* gas-phase reaction RhCp(CO)(NCMe) → RhCp(CO) + MeCN, NCMe: acetonitrile: ωB97M-V//PBE0-D3(BJ) (remark: not checked against measurements; a ground state's spin is unsure) Gibbs free energy change of the reaction at 700 K and 1 bar 13 kJ mol⁻¹